Simulation summary

| compound | symmetry | method | result |
|---|---|---|---|
| FePt₄Au | P4/mmm, tetragonal | DFT (r2SCAN) | ε1 at 633 nm -14; imaginary permittivity ε″ at 633 nm 24 |
| C₆H₂ClLi₂N₉ | P1, triclinic | r²SCAN+rVV10 | VB1–VB2 splitting 0.10 eV |